Within r²SCAN+rVV10, the reaction O-H* + ZrCp(NMe2)3 → O-Zr(C5H5)(NMe2)2* + HNMe2 (ZrCp(NMe2)3 = (cyclopentadienyl)tris(dimethylamido)zirconium) at a full inhibitor layer of (dimethylamino)trimethylsilane (bound by SiMe3(NMe2) + H* → SiC3H9* + C2H7N; 2.8 per nm²), less one molecule per cell, on amorphous SiO2 with 4.1 OH per nm² (1.45 nm² cell) (remark: not checked against measurements; an unconfirmed saddle; one patch of a glass that a learned potential made; the slab has a lower form) is found to have a saddle-point energy relative to the isolated reactants of -0.62 eV and an E_a from the adsorbed state of 0.12 eV.

The reaction Ru(EtCp)(dmpd) → C14H19Ru* + H* (by C-H scission; Ru(EtCp)(dmpd) = (2,4-dimethylpentadienyl)(ethylcyclopentadienyl)ruthenium) on clean Pt(111) (supercell area of 1.07 nm²) was studied in RPBE//r²SCAN+rVV10 (remark: r2SCAN+rVV10 missed its lab check on barriers; a higher saddle may lie on the way; crowded by its periodic images; its electronic state is in doubt), where its saddle-point energy relative to the isolated reactants equals 1.41 eV.

Within HSE06-D3(BJ)//r²SCAN+rVV10, the reaction O-[C6H11]* + Hf(NMe2)4 → O-Hf(NMe2)3* + [C6H11]NMe2* (Hf(NMe2)4 = tetrakis(dimethylamido)hafnium) at a full inhibitor layer of 3-hexyne (bound by hexyne + H* → C6H11*; 2.8 per nm²) on model of the native oxide film on cobalt, wurtzite CoO(0001) with bridging OH at a surface density of 5.7 nm⁻² (supercell area of 1.40 nm²) (remark: not checked against measurements; from a constrained structure, not a true saddle; other bonds change too) is found to have a saddle-point energy relative to the isolated reactants of 3.52 eV and an E_a from the adsorbed state of 4.13 eV.

Within optB88-vdW//r²SCAN+rVV10, the reaction O-H* + Ru(EtCp)2 → O-Ru(EtCp)* + EtCpH (Ru(EtCp)2 = bis(ethylcyclopentadienyl)ruthenium) at a full inhibitor layer of acetic acid (bound by AcOH + OH* → C2H3O2* + H2O; 3.8 per nm²), less one molecule per cell, on OH-terminated disordered RuO₂ layer on Ru(0001) at 3.8 OH/nm², modelling native ruthenium oxide (supercell area of 1.57 nm²) (remark: not checked against measurements; its electronic state is in doubt; one patch of a glass that a learned potential made; the reference layer relaxed to a lower form) is found to have a saddle-point energy relative to the isolated reactants of 0.83 eV, an E_a from the adsorbed state of 1.95 eV, a ΔE_TS = E_TS(with inhibitor) − E_TS(without inhibitor), best site on each surface of 0.73 eV, a ΔE, separated reactants → adsorbed products of -0.06 eV and an overall reaction energy, separated reactants to separated products of 1.00 eV.